A neutral N vacancy (V_N) (next to 1 Y and 5 Zr) in Zr3YN4 (Cmmm) (supercell size: 32 atoms) was studied in BEEF-vdW, where its DOS within ~0.4 eV of EF equals 0.297 states/eV per atom.

Within HSEsol, CuPd3Pt2 (110) (P4/mmm) (d_slab = 5.8 Å) is found to have a computed VBM–CBM gap of 0.0 eV.

Cd5SeS2Te2 (Cm) was studied in GGA-PBEsol, where its ΔE_mix vs. Imm2 Cd5S3Te2 and Imm2 Cd5Se3Te2 equals 1.724 meV per atom.

Within r²SCAN+SOC, PdZr6Se2 (P-62m) is found to have a DOS within ~0.2 eV of EF of 0.514 states/eV per atom.

Within HSE12s, Y2MgCa (110) (P4/mmm) (d_slab = 7.9 Å) is found to have a computed VBM–CBM gap of 0.0 eV.

Ca incorporated on the Mg sublattice (Ca_Mg) in Ta3MgB8 (P6/mmm) (1 of 4 replaced) was studied in HSEsol, where its DOS within ~0.4 eV of EF equals 0.193 states/eV per atom.

Within HSE, ScLuY2O6 (001) (P2_1/c) (d_slab = 8.6 Å) is found to have a mean nearest-neighbour distance of 2.099 angstrom, a geometric slab thickness excluding atomic radii of 7.331 angstrom and a smallest interatomic separation of 1.980 angstrom.

Within HSE, a neutral Nb vacancy (V_Nb) (site 1 of 2) in Nb4GeC2Sb (P-6m2) (supercell size: 32 atoms) is found to have a DOS within ~0.4 eV of EF of 0.351 states/eV per atom.

Ir5Mo4V (P4/mmm) was studied in HISS, where its DOS within ~0.2 eV of EF equals 0.448 states/eV per atom.

Within r²SCAN, C substituting for As in In3AlN3As (Pm) (1 in 4) (remark: doubtful: the cells may differ in a second way, such as a distortion that only some of them made, so their differences needn't come from the stated change) is found to have a DOS within ~0.4 eV of EF of 0.070 states/eV per atom.

Pr2O2S (P-3m1) was studied in GGA-PBEsol, where its net spin moment equals 0.8 μB per atom.

Fe incorporated on the Ni sublattice (Fe_Ni) in Al3CuNi (P3m1) (dopant: Fe, 16.7%) was studied in GGA-PBEsol, where its DOS within ~0.4 eV of EF equals 0.234 states/eV per atom.

Al incorporated on the Si sublattice (Al_Si) (site 2 of 5) in Ge6Si5C (Pm) (1 of 10 replaced) was studied in HSE, where its DOS within ~0.4 eV of EF equals 0.119 states/eV per atom.

Sc incorporated on the Cu sublattice (Sc_Cu) in SnZnCu2Se4 (I-42m) (1 of 10 replaced) was studied in HSE (remark: doubtful), where its computed widest DOS gap near the Fermi level EF equals 0.487 eV. Measurements on undoped SnZnCu2Se4 (kesterite, I-4) find a band gap of 1.05 eV (direct, at zone centre, diffuse reflectance and transmission).

SnAg2CaGe (Cmcm) was studied in GGA-PBEsol, where its E_form equals -0.3 eV/atom.

Within GGA-PBEsol, full-Heusler Co2TiSi (110) (d_slab = 4.0 Å) is found to have a workfunction of 4.2 eV.

Na2KSb (110) (Fm-3m) (d_slab = 8.2 Å) was studied in LDA (VWN) (remark: doubtful: it includes the strain energy of another functional's geometry), where its specific surface energy equals 0.5 J m-2.

Within r²SCAN, Cd substituting for Si in akimotoite (MgSiO3) (R-3) (1 in 8) is found to have a substitutional energy of 9.6 eV.

Within GGA-PBEsol, Ba6S5 (C2/m) is found to have an E_form of -1.9 eV/atom.

Within r²SCAN, a neutral Co vacancy (V_Co) (next to 12 Co) in Co7Cr (Fm-3m) (Cr-rich limit, 32-atom supercell) is found to have a formation energy of 2.4 eV.

Within PET-OMAD-S (machine-learned potential), BiSbIn6S12 (Pm) is found to have a volume per atom of 23 Å³/atom.

Within r²SCAN, a neutral Al vacancy (V_Al) (site 1 of 2) in AlGa3As4 (R3m) (48-site supercell, all Δμ = 0 relative to the elemental phases) (remark: doubtful) is found to have a formation energy of 4.3 eV.

Within HSE, Re incorporated on the Ta sublattice (Re_Ta) in fergusonite TaGdO4 (C2/c) (dopant: Re, 25%) (remark: doubtful) is found to have a computed widest DOS gap near the Fermi level EF of 2.344 eV.

Within r²SCAN, Ti5Si (10-10) (R32) (d_slab = 4.3 Å) is found to have a workfunction of 3.8 eV.

Within rev-vdW-DF2, Bi substituting for Hf in HfZrTiTe6 (P3m1) (1 in 4) (remark: doubtful: it includes the strain energy of another functional's geometry) is found to have a substitutional energy of 3.0 eV.

Within r²SCAN, PbCdSn2Se4 (Pmmm) is found to have a volume per atom of 27 Å³/atom.

N substituting for S (site 1 of 3) in BaCaGeS4 (P21/m) (1 in 16) was studied in HSE, where its computed widest DOS gap near the Fermi level EF equals 1.980 eV, its computed gap between the highest occupied and lowest unoccupied levels equals 1.980 eV, its total spin magnetic moment of the cell equals 1 μ_B and its maximum local spin moment equals 0.647 μ_B.

LuLaO3 (C2/m) was studied in GGA-PBEsol, where its mean electronic dielectric constant ε∞ equals 4.751 and its directionally averaged long-wavelength refractive index equals 2.180.

Neutral H in an interstitial position (H_i) in AgSrBa2 (R3m) (28-site supercell, all Δμ = 0 relative to the elemental phases) was studied in r²SCAN+SOC (remark: doubtful: it includes the strain energy of another functional's geometry), where its formation energy equals -1.0 eV.

Within r²SCAN+SOC, a neutral Cu-on-Al antisite (Cu_Al) in Al2Cu3Y (P6/mmm) (36-site supercell, all Δμ = 0 relative to the elemental phases) (remark: doubtful: it includes the strain energy of another functional's geometry) is found to have a formation energy of 0.7 eV.

Within GGA-PBEsol, Sb5Se8 (F-43m) is found to have a bulk elastic modulus of 31 GPa.

Within GGA-PBEsol, a neutral Te vacancy (V_Te) (4-fold site) in CdTbRbTe3 (Cmcm) (supercell size: 36 atoms) (remark: not the ground state) is found to have a computed widest DOS gap near the Fermi level EF of 0.230 eV.